Calculated properties

Calculations on the O atom (of those within 4 Å) whose 1s level changes most at interstitial H (charge -1) in amorphous In-Ga-Zn-O (In:Ga:Zn = 4:1:1) with HSE06 ΔSCF on r2SCAN geometries (remark: not checked against measurements; a learned potential made the glass; without the cell's charged background, about 0.2 eV higher per unit of positive charge; some sites aren't minima in HSE06; some sites include a lasting rearrangement of the glass; most sites probably have a lower form) yield a mean O 1s binding energy of 28 sites minus that of all O atoms in the defect-free film of -0.32 eV, an O 1s core-level binding energy shift relative to the O average in the defect-free film (minimum over 28 sites) of -1.08 eV, an O 1s BE shift vs. the defect-free film's O mean (highest of 28 sites) of 0.70 eV, a mean O 1s binding-energy shift of the 3 sites coordinated by 2 In and 1 Ga, referenced to the mean for O in the defect-free film of -0.10 eV, an O 1s core-level shift (CLS) averaged over the 3 sites with 2 In, 1 Ga and 1 Zn as bonded neighbours, referenced to the mean O binding energy in the defect-free film of -0.27 eV and a mean O 1s binding-energy shift of the 4 sites coordinated by 2 In and 1 Zn, referenced to the mean for O in the defect-free film of -0.77 eV.

With PBEsol ΔSCF on HSE06 geometries, we obtain for an O atom (bonded to 2 Si at 1.64 to 1.65 Å with an angle of 144°; 3.6 Å from the defect's centre; 2.4 Å into the amorphous SiO2 from the Si/SiO2 interface at the channel's lower face) at an O vacancy (charge 0; 0.2 Å into the Si from the Si/SiO2 interface at the channel's lower face) in a stack of HfO2/SiO2 on Si(001) (remark: atoms' shifts narrowly missed their lab check; one small model of the interface) an O 1s binding energy shift with respect to the same atom without the defect of 0.03 eV, a contribution of initial-state effects to the oxygen 1s XPS shift compared with the same atom without the defect of 0.06 eV and a contribution of final-state screening to the oxygen 1s XPS shift compared with the same atom without the defect of -0.03 eV.